{"formula": "TiO₂-II", "case": "+2% biaxial strain in the (100) plane, other dimensions held", "xc": "GFN1-xTB (tight binding)", "m_h* (harmonic average over directions) [m0]": 1.321, "E(ε) − E(0) [meV/atom]": 7.896, "mean in-plane stress σ_∥ (positive = tensile) [GPa]": 6.639, "measured": "unstrained TiO2 (anatase, I41/amd): hole mass = 0.8 m_e (298 K)"}